DFT results

HSE06 on r2SCAN geometries gives an O atom (neighbours Ga at 1.85 Å (which has 4 O), In at 2.10 Å (5 O), In at 2.30 Å (5 O); 2.93 Å from the defect) at an O vacancy holding one H (charge -1; as H on metal; the missing O was bonded to 2 In and 2 Ga; nearest metals In at 1.9 Å, Ga at 2.1 Å, In at 2.2 Å, Ga at 2.3 Å and Ga at 3.4 Å) in amorphous In-Ga oxide (In:Ga = 2:1) (remark: such values missed their lab check; a learned potential made the glass; it may ionize in a larger cell; metals trap two of the electrons, and in HSE06 such forms are almost never as stable as charge +1; includes a lasting rearrangement of the glass) a C_Q(¹⁷O) of 5.20 MHz and a quadrupolar asymmetry parameter η$_Q$ of 0.41.